Compound  Symmetry  System  Functional  Remark  Result
hexagonal LiHf4InC2  P-6m2, No. 187  -  HISS  -  DOS within ~0.2 eV of EF 0.421 states/eV per atom
CaAgPtGe2  I-4m2  -  HSE06  doubtful: it includes the strain energy of another functional's geometry  enthalpy of formation -0.53 eV atom⁻¹
rhombohedral Sn3TeSe8  R-3m, No. 166  [11-20]–[0001] shear strain: +1.5%  optB88-vdW  -  DOS within ~0.4 eV of EF 0.180 states/eV per atom
BaSnSb2O8  P-3m1  -  r²SCAN+D3(BJ)-ATM  -  conduction-band effective mass 0.37 m_0
orthorhombic GaAl2Sb3  C222_1, No. 20  -  r2SCAN  without LO-TO splitting  highest optical phonon frequency at Γ 335 1/cm
tetragonal Rb2Cs2OBr2  I4/mmm, No. 139  -  PBEsol  -  conduction-band effective mass 0.39 m_0
AgSnSb  F-43m  +1.5% uniaxial strain along [001]  vdW-DF2  doubtful  minimum optical phonon frequency ω_min at the Γ point (imaginary modes negative) -32.37 1/cm
monoclinic ZrMoS4  Cm, No. 8  -  r²SCAN+D3(BJ)-ATM  -  mean atomic volume 19.9 Å3/atom
rhombohedral BaAuNiGa  R3m, No. 160  -  MACE-MPA-0 (machine-learned potential)  without LO-TO splitting  highest optical phonon frequency at Γ 175 1/cm
MgZrNi2  Fm-3m  -  r2SCAN  -  mean atomic volume 15.0 Å3/atom
monoclinic TaTi3CN  Cm, No. 8  -  HSE06  -  DOS within ~0.2 eV of EF 0.539 states/eV per atom
rhombohedral Ge2Bi2Se5  R3m, No. 160  -  rev-vdW-DF2  without LO-TO splitting  highest optical phonon frequency at Γ 202 1/cm